DFT results

[transition-state theory on optB88-vdW//r²SCAN+rVV10 (no better than guessing on published processes)] bare Cu(111) versus methylated amorphous SiO2 (a model of SiOCH), with 2.8 Si-CH3 and 1.4 OH per nm², initial uptake of AlCl3 after the inhibitor (dimethylamino)trimethylsilane (100 Pa; a layer with a one-molecule gap in each cell wherever it stays, which leaves SiOCH with none), precursor at 10 Pa (remark: r2SCAN+rVV10 missed its lab check on sticking probabilities; first steps on ideal surfaces, not a film's selectivity; one patch of a glass that a learned potential made; the limits are for a further step that takes 1 s or no time; the slab may have a lower form; this approach missed its lab check on selectivity; uptake on Cu(111) may be too high): lower limit of log_10[R_uptake(Cu(111))/R_uptake(SiOCH)] at 150 °C = -3.8, lower limit of log_10[R_uptake(Cu(111))/R_uptake(SiOCH)] at 250 °C = -6.1, lower limit of log_10[R_uptake(Cu(111))/R_uptake(SiOCH)] at 350 °C = -7.6, upper limit of the log10 uptake-rate ratio Cu(111)/SiOCH at 150 °C = 0.0, upper limit of the log10 uptake-rate ratio Cu(111)/SiOCH at 250 °C = 0.0, upper limit of the log10 uptake-rate ratio Cu(111)/SiOCH at 350 °C = 0.0